Calculated properties

When the etch step Cl2(g) → Cl (held as an anion, near the surface but with no covalent bond to it) + Cl (on its neighbour Si and a further Si), with the surface's Si-Si parted (the first reaction of Cl2 near the Si-Si back bond of (*Si)3SiCl) on Si(111) with one Cl on each top Si atom (in-plane supercell area: 1.15 nm2) is calculated with transition-state theory on HSE06-D3(BJ)//r²SCAN+rVV10 (remark: r2SCAN+rVV10 missed its lab check on barriers; another bond may react more easily), the log10 of the rate of passing over the activation barrier in s⁻¹ per available site, gas reactant at 1 Torr, 25 °C is -25.5, the log10 of the rate of passing over the activation barrier in s⁻¹ per available site, gas reactant at 1 Torr, 250 °C is -13.5, the log10 of the rate of passing over the activation barrier in s⁻¹ per available site, gas reactant at 1 Torr, 600 °C is -6.9, the log10 k (k in s⁻¹) at 25 °C, starting from the adsorbed state is -18.3 and the log10 k (k in s⁻¹) at 250 °C, starting from the adsorbed state is -5.5.